1. β-Si3N4(10-10) with NH2 and NH coverages of 4.5 and 4.5 nm⁻², gain peak (mostly the antisymmetric C-H stretch of CH3 bonded to N; the lower in wavenumber of 2 such) in the infrared difference spectrum (after less before, reacting groups only, field normal to the surface, 20 cm-1 line width) of the step N-H* + Hf(NMe2)4 → N-Hf(NMe2)3* + HNMe2, 1.3 nm² cell: r²SCAN+rVV10 (remark: not checked against measurements; the product may have lower forms) infrared intensity gained (per cell, as that of one line of the same height) 21 km/mol
2. bare surface of amorphous InGaZnO4, gain peak (mostly the umbrella of CH3 bonded to Al) in the infrared difference spectrum (after less before, reacting groups only, field normal to the surface, 20 cm-1 line width) of the step AlMe2* → AlMe* + Me* (earlier: AlMe3 monomer dissociates at its bond to Me), 1.2 nm² cell: r²SCAN+rVV10 (remark: not checked against measurements; one small patch, and a learned potential made the glass; the product may have lower forms) infrared intensity gained (per cell, as that of one line of the same height) 3.3 km/mol
3. HfO2(-111) (monoclinic, hydroxylated, terminal OH 2.3/nm², bridging OH 2.3/nm²), gain peak (mostly the S-O stretch of O bonded to S) in the infrared difference spectrum (after less before, reacting groups only, field normal to the surface, 20 cm-1 line width) of the step OH* + MeSO3H → O3SMe* + H2O, 1.3 nm² cell: r²SCAN+rVV10 (remark: not checked against measurements; the product may have lower forms) infrared intensity gained (per cell, as that of one line of the same height) 30 km/mol
4. Ru(0001) (clean), gain peak (mostly the antisymmetric deformation of CH3 bonded to N) in the infrared difference spectrum (after less before, reacting groups only, field normal to the surface, 20 cm-1 line width) of the step Ta(NMe2)5 → Ta(NMe2)4* + NMe2*, 1.0 nm² cell: r²SCAN+rVV10 (remark: not checked against measurements; the product may have lower forms) infrared intensity gained (per cell, as that of one line of the same height) 5.5 km/mol
5. hydroxylated α-cristobalite SiO2(101) (single silanols, 4.9 OH/nm²), gain peak (mostly the B-O stretch of O bonded to B and Si) in the infrared difference spectrum (after less before, reacting groups only, field normal to the surface, 20 cm-1 line width) of the step B-O-H* + HfCl4 → B-O-HfCl3* + HCl (earlier: BCl3 binds at O-H and loses Cl as HCl, then H2O replaces the grafted group's Cl with OH, releasing HCl (twice)), 1.6 nm² cell: r²SCAN+rVV10 (remark: not checked against measurements; the product may have lower forms) infrared intensity gained (per cell, as that of one line of the same height) 360 km/mol